Within r²SCAN, NbV6W2 intermetallic in P-3m1 is found to have a highest magnetic moment on any atom of 0.96 μB, a μ0M of 0.00 T and a spin polarization ratio at the Fermi energy (absolute value) of 0.00 %.